Simulation summary

| Compound | Case | Functional | Remark | Result |
|---|---|---|---|---|
| Co substituting for Si at the coincidence interface of Si-terminated CoSi2(111) with N-terminated wurtzite AlN(000-1) | one antisite atom per 1.10 nm², 9:13 coincidence of surface cells, 13.9° rotation, AlN strained by 0.7% and 0.7% | GGA-PBEsol | not checked against measurements; an idealized interface, with no sites tried inside the AlN; the antisite atom relaxes over 1 Å off that site | min E_seg vs. substitutional solute in bulk CoSi2 (E_seg < 0: segregation favored) -0.69 eV |
| substitution of Si by Sb at the coincidence interface formed by the Si-terminated (111) surface of CoSi2 and the N-terminated (0001) surface of WC-type TaN | 1 solute per 0.86 nm², 7:12 surface unit cell match, twist angle 10.9°, TaN strain -2.2% and -2.2% | r²SCAN | not checked against measurements; an idealized interface, with no sites tried inside the TaN; a lower structure may exist; the clean interface may be only metastable | min E_seg vs. substitutional solute in bulk CoSi2 (E_seg < 0: segregation favored) -0.73 eV |
| Si substituting for Co at the Σ3 (112)[1-10] symmetric tilt grain boundary in fluorite CoSi2 | one antisite atom per 1.04 nm² | r²SCAN | not checked against measurements | min E_seg vs. substitutional solute in bulk CoSi2 (E_seg < 0: segregation favored) -0.46 eV |
| Co substituting for Si at the coincidence interface of Si-terminated CoSi2(111) with bcc Ta(110) | one antisite atom per 1.22 nm², matched at 5:8 surface cells, rotated by 24.7°, Ta strained by 0.5% and -1.5% | r²SCAN | not checked against measurements; an idealized interface, with no sites tried inside the Ta; the antisite atom relaxes over 1 Å off that site | min E_seg vs. substitutional solute in bulk CoSi2 (E_seg < 0: segregation favored) -0.87 eV |
| substitutional B on the Si site at the CoSi2(111)/3C-SiC(111) coincidence interface (both sides Si-terminated) | 1 solute per 1.10 nm², 9:13 surface unit cell match, twist angle 13.9°, SiC strain 1.5% and 1.5% | RPBE | not checked against measurements; an idealized interface, with no sites tried inside the SiC; the solute relaxes over 1 Å off that site | min E_seg vs. substitutional solute in bulk CoSi2 (E_seg < 0: segregation favored) -0.87 eV |
| P substituting for Co at the coincidence interface of Si-terminated CoSi2(111) with Ru(0001) | substituting on the most open Co site, one solute atom per 0.86 nm², matched at 7:13 surface cells, rotated by 5.2°, Ru strained by 2% and 2% | r²SCAN | not checked against measurements; an idealized interface, with no sites tried inside the Ru | ΔE_seg from a substitutional site in bulk CoSi2 (negative = attractive) -0.40 eV |
| Si substituting for Co at the coincidence interface of Si-terminated CoSi2(111) with Ti(0001) | substituting on the most open Co site, one antisite atom per 0.86 nm², matched at 7:12 surface cells, rotated by 10.9°, Ti strained by -2.2% and -2.2% | r²SCAN | not checked against measurements; an idealized interface, with no sites tried inside the Ti; the partner has distorted; the host has moments that may be an artifact; the interface was relaxed in a higher electronic state | ΔE_seg from a substitutional site in bulk CoSi2 (negative = attractive) -0.16 eV |
| Si substituting for Co at the coincidence interface of Si-terminated CoSi2(111) with β-Si3N4(0001) | one antisite atom per 0.49 nm², 4:1 coincidence of surface cells, 0° rotation, Si3N4 strained by -1.2% and -1.2% | GGA-PBEsol | not checked against measurements; an idealized interface, with no sites tried inside the Si3N4 | min E_seg vs. substitutional solute in bulk CoSi2 (E_seg < 0: segregation favored) -0.88 eV |
| Si substituting for Co at the coincidence interface of Si-terminated CoSi2(111) with two sheets of graphene | substituting for Co 2.4 Å from the interface plane, one antisite atom per 1.10 nm², matched at 3:7 surface cells, rotated by 10.9°, graphene strained by 0.1% and 0.1% | r²SCAN+rVV10 | not checked against measurements; an idealized interface, with no sites tried inside the graphene | ΔE_seg from a substitutional site in bulk CoSi2 (negative = attractive) -1.33 eV |